Calculated properties

Within optB88-vdW, ceria (ceric oxide) in No. 225 (biaxially strained by -2.4% in the (001) plane) is found to have an energy relative to the unstrained cell of 16.80 meV/atom and a mean in-plane stress, positive in tension of -8.380 GPa. Within r²SCAN, K<sub>2</sub>TiH<sub>6</sub> in No. 189 is found to have a lowest optical phonon at the zone centre (negative if imaginary) of 89.43 cm⁻¹, a mean electronic relative permittivity of 4.007, a long-wavelength refractive index (mean over directions) of 2.002 and a birefringence (extraordinary less ordinary index) of 0.360. EuRuIrGe<sub>2</sub> in No. 22 was studied in PBEsol+U+SOC, where its density of states within about 0.4 eV of the Fermi level equals 0.553 states/eV per atom, its largest spin moment on one atom equals 6.655 μB and its largest orbital moment on one atom, in size equals 0.064 μB. Within non-SCC DFTB (tight binding), BN in F-43m (+1.5% shear strain between [110] and [001]) is found to have an energy relative to the unstrained cell of 1.401 meV/atom and a shear stress of 4.716 GPa. Within HSE, GaN<sub>4</sub> in No. 2 is found to have a computed band gap of 0.00 eV. Within HSE, Nb<sub>2</sub>Ru<sub>3</sub>Co in No. 166 (using the Nb<sub>2</sub>Fe<sub>3</sub>Co cell parameters) is found to have a density of states within about 0.2 eV of the Fermi level of 0.885 states/eV per atom. AlCdInO4 in R3m was studied in HSE, where its computed band gap equals 2.58 eV. NbIrZn in No. 187 was studied in HSE, where its volume equals 15.1 Å³/atom. AlScZr<sub>2</sub> in No. 99 was studied in RPA@r2SCAN, where its formation energy equals -0.23 eV/atom. Cd<sub>3</sub>SnSe<sub>4</sub> in No. 221 was studied in r²SCAN, where its bulk modulus equals 66 GPa. Hf<sub>2</sub>ZnIn in No. 123 was studied in optB88-vdW, where its volume equals 19.7 Å³/atom. Within GGA-PBEsol, Y2AgHgGa4Al2 in C222 is found to have a density of states within about 0.4 eV of the Fermi level of 0.288 states/eV per atom, a shear modulus (Hill average) of 44.04 GPa, a Young's modulus (Hill average) of 113.3 GPa, a highest zone-centre vibration of the computed cell of 304.0 cm⁻¹, an energy of mixing from YAgGa2Al and YHgGa2Al in the I-4m2 structure of -9.007 meV/atom and a Poisson's ratio (Hill average) of 0.286.